Calculated properties

According to PBE, a Ti_Ga center (site 1 of 2) in Al2GaN3 (Pm) (substituted fraction x = 1/4) (remark: doubtful: the moment doesn't fit the electron count, so bands are partly filled on this k-mesh) has a net μ_spin per cell of 0.812 Bohr magnetons and a largest on-site spin moment of 0.565 Bohr magnetons.

At the PBE+D3(BJ) level, a neutral Al vacancy in Ga3AlO6 (R3) (40-atom cell) shows a net μ_spin per cell of 3 Bohr magnetons and a largest on-site spin moment of 0.420 Bohr magnetons.

At the PBE level, In8NO11 (P1) (two widely spaced dopants) shows a net μ_spin per cell of 2 Bohr magnetons and a largest on-site spin moment of 0.871 Bohr magnetons.

At the WC level, a V_W^{0} center in ordered W0.5Mo0.5Se1.5Te0.5 (P3m1) (simulation box of 24 atoms) (remark: doubtful: the moment doesn't fit the electron count, so bands are partly filled on this k-mesh) shows a net μ_spin per cell of 1.129 Bohr magnetons and a largest on-site spin moment of 0.134 Bohr magnetons.

At the PBE level, a V_Mg^{0} center in chalcopyrite MgP2Sn (simulation box of 32 atoms) (remark: doubtful: the moment doesn't fit the electron count, so bands are partly filled on this k-mesh) shows a net μ_spin per cell of 1.184 Bohr magnetons and a largest on-site spin moment of 0.118 Bohr magnetons.

According to PBEsol, a neutral O vacancy (site 3 of 3) in CuV2O6 (P-1) (36-atom cell) (remark: doubtful) has a net μ_spin per cell of 2 Bohr magnetons.

At the PBEsol level, a V_In^{0} center (site 1 of 2) in ordered In0.5Ga0.25Al0.25P (I-4) (simulation box of 32 atoms) (remark: doubtful) shows a net μ_spin per cell of 0.183 Bohr magnetons and a largest on-site spin moment of 0.019 Bohr magnetons.

At the r²SCAN+rVV10 level, a Pb_S^{0} center (next to 3 Pb) in ordered Pb3ZnS1.5Se2.5 (Pm) (simulation box of 32 atoms) shows a net μ_spin per cell of 1.996 Bohr magnetons and a largest on-site spin moment of 0.635 Bohr magnetons.

According to PBEsol, a V_Li^{0} center in F8Li6Mg (Fm-3m) (simulation box of 30 atoms) has a net μ_spin per cell of 1 Bohr magnetons and a largest on-site spin moment of 0.121 Bohr magnetons.

At the LDA level, a V_Y^{0} center in yttrium orthoaluminate (R32) (simulation box of 40 atoms) shows a net μ_spin per cell of 3 Bohr magnetons and a largest on-site spin moment of 0.443 Bohr magnetons.

At the LDA level, a N_O center in t-lanthanum vanadate (4.17% N-doped) shows a net μ_spin per cell of 1 Bohr magnetons and a largest on-site spin moment of 0.844 Bohr magnetons.

At the r2SCAN level, a neutral Br interstitial in CrBr3 (R-3) (32-atom cell) shows a net μ_spin per cell of 23 Bohr magnetons and a largest on-site spin moment of 3.048 Bohr magnetons.

According to PBE, a Co_Pt center (6-fold site) in O6Pt3Zn (Cmmm) (substituted fraction x = 1/12) (remark: doubtful) has a net μ_spin per cell of 0.468 Bohr magnetons and a largest on-site spin moment of 0.061 Bohr magnetons.

At the PBEsol level, a Cl_Se center (6-fold site) in Gd4O4Se4Ti (C2/m) (25% Cl-doped) (remark: doubtful) shows a net μ_spin per cell of 27.29 Bohr magnetons and a largest on-site spin moment of 6.736 Bohr magnetons.

According to PBEsol, a Sb_Ru center in KLaO6Ru2 (Amm2) (substituted fraction x = 1/6) (remark: doubtful: the moment doesn't fit the electron count, so bands are partly filled on this k-mesh) has a net μ_spin per cell of 1.667 Bohr magnetons and a largest on-site spin moment of 0.894 Bohr magnetons.

At the PW91 level, a V_In^{0} center (site 2 of 2) in GaIn2O6Sc (R3) (simulation box of 40 atoms) shows a net μ_spin per cell of 3 Bohr magnetons and a largest on-site spin moment of 0.449 Bohr magnetons.

At the r²SCAN+rVV10 level, a Sc_i^{0} center in half-Heusler NiSbSc (simulation box of 24 atoms) (remark: doubtful: the moment doesn't fit the electron count, so bands are partly filled on this k-mesh) shows a net μ_spin per cell of 1.71 Bohr magnetons and a largest on-site spin moment of 0.434 Bohr magnetons.

At the r2SCAN level, a Ga_Ni center in CuNiO4 (Imma) (substituted fraction x = 1/4) shows a net μ_spin per cell of 2.973 Bohr magnetons and a largest on-site spin moment of 0.353 Bohr magnetons.

According to PBEsol, a Nb_W center in Li2O6WZr (R3) (substituted fraction x = 1/4) has a net μ_spin per cell of 1 Bohr magnetons and a largest on-site spin moment of 0.159 Bohr magnetons.

According to r2SCAN, In substituting for Ge (site 2 of 2) in Ge3SiO8 (C2) (1 in 6) has a net μ_spin per cell of 1 Bohr magnetons and a largest on-site spin moment of 0.294 Bohr magnetons.

At the r²SCAN+rVV10 level, a Bi_Sn center in BaO6SnZr2 (Pmm2) (substituted fraction x = 1/4) shows a net μ_spin per cell of 1 Bohr magnetons and a largest on-site spin moment of 0.171 Bohr magnetons.

At the PBEsol level, B substituting for Sn in Mg2SnGeO6 (R3) (1 in 4) shows a net μ_spin per cell of 1 Bohr magnetons and a largest on-site spin moment of 0.291 Bohr magnetons.

According to PBE+D2, an As_Se center (next to 3 Sb) in a sheet of GeSb2Se4 (biaxial strain ε_∥ = +2.4%, As doping level 6.25%) (remark: doubtful: the moment doesn't fit the electron count, so bands are partly filled on this k-mesh) has a net μ_spin per cell of 0.682 Bohr magnetons and a largest on-site spin moment of 0.070 Bohr magnetons.

At the r2SCAN level, a Sb_Si center (site 2 of 2) in ordered Ge0.5Si2.5N4 (I-4) (substituted fraction x = 1/10) shows a net μ_spin per cell of 1 Bohr magnetons and a largest on-site spin moment of 0.188 Bohr magnetons.